Task: estimate the HSE06 on r2SCAN geometries result for an In atom (bonded to 4 O; to 5 O without the defect; 2.45 Å from the defect) at an O vacancy (charge +2; the missing O was bonded to 4 In; nearest metals In at 2.2 Å, In at 2.5 Å, In at 2.6 Å, In at 2.6 Å and Zn at 2.9 Å) in amorphous In-Zn oxide (In:Zn = 1:3) (remark: such values missed their lab check, which had only other elements; a learned potential made the glass).
Answer: QCC C_Q for In-115 127 MHz

Task: estimate the PBEsol on r2SCAN geometries result for an extra Ag atom in hydrogenated amorphous silicon, with 10% H (charge -1, Fermi level at mid-gap, mean over cells' lowest sites) (remark: not checked against measurements; a learned potential made the glass).
Answer: solution energy referenced to bulk Ag 0.17 eV and insertion energy relative to an isolated Ag atom -2.92 eV

Q: What does PBE0-D3(BJ)//ωB97X-D3(BJ) give for the gas-phase dissociation HfHF → HfF + H (remark: not checked against measurements)?
A: The bond strength (BDE, 0 K) is 2.65 eV.

Task: estimate the DFT-r2SCAN result for interstitial H in amorphous In-Ga-Zn oxide (In:Ga:Zn = 3:2:1) (remark: a learned potential made the glass; the activation energy is too high, to judge by measurements).
Answer: std. dev. over samples of the long-range hopping barrier from the deepest site, charge +1 0.15 eV

Q: What does r2SCAN ΔSCF on r2SCAN+rVV10 geometries give for a surface Ru atom (bonded to 9 Ru, and to N of the adsorbate; 0.1 Å above the adsorbate-free surface's top heavy atom) beside intact adsorbed Hf(NEtMe)4 on clean Ru(0001) (θ = 0.63 nm⁻²) (remark: its lab check passed, but had no case like this)?
A: The binding energy E_b of the ruthenium 3d5/2 level with respect to the Fermi energy after calibration to one experimental line is 279.77 eV, the binding energy offset of the ruthenium 3d5/2 photoemission peak from the substrate's own peak is -0.23 eV, the ΔBE_initial(Ru 3d5/2) vs. substrate peak is -0.22 eV and the core-hole screening contribution to the Ru 3d5/2 BE shift relative to the substrate signal is -0.01 eV.

Task: estimate the LAK on r2SCAN geometries result for a Ga atom (bonded to 5 O; 3.85 Å from the defect) at interstitial H (charge -1; as H on metal; nearest metals In at 1.9 Å, In at 2.2 Å, In at 2.5 Å, In at 2.6 Å and Zn at 3.2 Å) in a-In–Ga–Zn–O with cation ratio In:Ga:Zn = 4:1:1 (remark: such values missed their lab check; a learned potential made the glass; usually not the lowest form at this charge; includes a lasting rearrangement of the glass).
Answer: nuclear quadrupole coupling constant C_Q of ⁷¹Ga 8.2 MHz

Q: What does RPBE//r2SCAN+rVV10 give for the etch step (*O)3Si(CH3) + HF(g) → (*O)2SiF(CH3) + *OH (HF breaking the Si-O back bond) on a-SiO2 with 4.1 Si-CH3 groups/nm² (Si site with initial Si-O bond lengths of 1.61, 1.64 and 1.66 Å and Si-C of 1.84 Å, cleavage of the 1.66 Å bond, 1.45 nm² surface cell) (remark: r2SCAN+rVV10 missed its lab check on barriers; may include the release of crowding strain; one patch of a glass that a learned potential made; one site of one small amorphous model)?
A: The activation energy from the adsorbed state is 1.36 eV, the transition-state energy minus the sum of the isolated reactant energies is 1.14 eV and the reverse barrier is 2.84 eV.

Task: estimate the HSE06 on r2SCAN geometries result for an O atom (bonded to 1 In, 1 Ga and 1 Zn; 3.36 Å from the defect) at interstitial H (charge -1; as a hydroxyl; nearest metals Zn at 2.1 Å, Ga at 2.3 Å, Ga at 2.5 Å, In at 2.9 Å and In at 3.2 Å) in a-InGaZnO4 cooled at a rate of 270 × 10¹² K/s (remark: such values missed their lab check; a learned potential made the glass; metals trap two of the electrons, and in HSE06 such forms are almost never as stable as charge +1; includes a lasting rearrangement of the glass).
Answer: ¹⁷O NMR quadrupolar coupling parameter C_Q 4.06 MHz

Q: What does rev-vdW-DF2 give for atomic Si adsorbed on Si-terminated TiSi(210) (axes b < c < a)?
A: The net charge of the adsorbed species by Bader analysis is -0.27 e, the Δφ on adsorption at 0.97 nm² per adsorbate is 0.09 eV and the highest adsorbate normal-mode frequency (harmonic approximation) is 331 cm⁻¹.

Q: What does rev-vdW-DF2//r2SCAN+rVV10 give for the reaction Si-H* + SiMe3(OEt) → Si-SiMe3* + EtOH (ligand exchange on a hydrogen-ended surface) on Si(100)-(2×1) with H-Si-Si-H surface dimers (slab model with a 1.18 nm² lateral cell) (remark: not checked against measurements)?
A: The activation energy from the adsorbed state is 1.89 eV, the ΔE‡ measured from the infinitely separated reactants is 1.49 eV, the E_a,rev (from adsorbed products) is 1.21 eV and the overall reaction barrier, maximum energy rise from any state to a subsequent state, including product desorption is 1.89 eV.

Q: What does DFT-r2SCAN give for interstitial Zn in Al7BN8 [Cm] (an ordered alloy) (remark: the spin is unsure; a lower state may be missing)?
A: The no. of unpaired electrons for defect charge +2 is 0.0 and the no. of unpaired electrons for defect charge 0 is 0.0.

Q: What does RPBE on rescaled rev-vdW-DF2 geometries give for a single Hf dopant replacing a host atom 4.5 Å under the Ti(0001) surface (remark: the same calculation in rev-vdW-DF2 missed its lab check on pure metals; magnetic, but relaxed without spin)?
A: The substitutional energy of Hf at the Ti site (μ_Hf and μ_Ti from the pure solids) is 0.13 eV.

Task: estimate the r2SCAN-D4//PBE0-D3(BJ) result for the gas-phase reaction [LiBr]2 → 2 LiBr.
Answer: dissociation enthalpy at 298 K 197.3 kJ/mol

Q: What does rev-vdW-DF2 give for the reaction MoO(OH)* → MoO2* + H* on Mo(110)?
A: The d(O–H) at the transition state for the bond being cleaved is 1.30 Å, the imaginary frequency of the transition state (magnitude, rigid slab) is 1475 cm⁻¹, the net Bader charge of the adsorbate at the transition state is -1.34 e and the zero-point energy correction to the forward activation energy is -0.18 eV.

Task: estimate the PBEsol + defect scattering theory result for off-center substitutional Zr at the Co site in cobalt disilicide (CoSi2) [Fm-3m, no. 225] (remark: not checked against measurements; may not be converged with the cell's size).
Answer: specific residual resistivity (dilute limit) 20.4 μΩ cm per at.%

Task: estimate the optB88-vdW//rev-vdW-DF2 result for the reaction cyclo[CH(O)CHCH2CHCHCH]* → cyclo[CCH(O)CHCHCHCH2]* + H* on Rh(211) (remark: not checked against measurements).
Answer: reaction energy relative to isolated adsorbed species, without coadsorbate interactions -0.18 eV